formula; case; functional; remark; result
clean Mo(110); N atom (bonded to 3 F, and to Mo of the surface) of intact adsorbed NF3, surface coverage 0.89 nm⁻²; r2SCAN+rVV10; at best metastable, as a reacted form is lower; "shortest bond length N-F 1.39 Å; longest bond length N-F 1.41 Å; bond length N-Mo (to the surface) 2.29 Å; height above the adsorbate-free surface's top heavy atom 2.4 Å"
TiSi2(001) (Strukturbericht C54, clean surface); N atom (bonded to 3 F, and to Ti of the surface) of intact adsorbed NF3, surface coverage 0.64 nm⁻²; r2SCAN+rVV10; "the thin slab distorts; the surface is metastable, as it has a lower form; at best metastable, as a reacted form is lower"; "shortest bond length N-F 1.37 Å; longest bond length N-F 1.40 Å; bond length N-Ti (to the surface) 2.37 Å; height above the adsorbate-free surface's top heavy atom 2.4 Å"
pristine TiN(100); N atom (bonded to 3 F, and to Ti of the surface) of intact adsorbed NF3, surface coverage 0.86 nm⁻²; r2SCAN+rVV10; at best metastable, as a reacted form is lower; "shortest bond length N-F 1.38 Å; longest bond length N-F 1.39 Å; bond length N-Ti (to the surface) 2.39 Å; height above the adsorbate-free surface's top heavy atom 2.3 Å"